Simulation summary

compound & space group & method & result \\
\hline
Mg3MnN3 & Cmcm & r2SCAN meta-GGA & calculated electronic band gap 0.98 eV \\
Mg7Al13 & P-3m1 & r2SCAN meta-GGA & theoretical density 2.29 g/cm3 \\